Q: What does GGA-PBEsol give for SrCdSbF (P4/nmm) (remark: doubtful)?
A: The hole effective mass (harmonic mean over directions) is 0.282 m_0.

Q: What does LDA give for KTl2Bi3S6 (C2/m)?
A: The hole effective mass (harmonic mean over directions) is 0.321 m_0 and the maximum phonon frequency at Γ (simulation cell) is 247.5 cm-1.

Q: What does GLLB-SC give for BiSbSeTe2 (R3m) (remark: doubtful: the gap is so narrow that the bands may be inverted)?
A: The hole effective mass (harmonic mean over directions) is 0.096 m_0.

Task: estimate the revPBE result for CdSnO3 (C2/m) (remark: doubtful).
Answer: hole effective mass (harmonic mean over directions) 2.708 m_0

Q: What does PBEsol+D3(BJ) give for In4Se3S (Pm)?
A: The hole effective mass (harmonic mean over directions) is 0.150 m_0.

Q: What does GGA-PBE give for W2TeMoO12 (Pmmm) (remark: doubtful: the gap is so narrow that the bands may be inverted)?
A: The hole effective mass (harmonic mean over directions) is 1.780 m_0.

Task: estimate the GGA-PBE result for Lu2VAsO8 (I-4m2).
Answer: hole effective mass (harmonic mean over directions) 4.706 m_0 and maximum phonon frequency at Γ (simulation cell) 877.9 cm-1

Q: What does r²SCAN give for InGa2Al2AsSb4 (C2)?
A: The hole effective mass (harmonic mean over directions) is 0.116 m_0 and the energy relative to the composition-weighted average of Ga3Al2AsSb4 and In3Al2AsSb4 in their Imm2 forms is 6.826 meV atom⁻¹.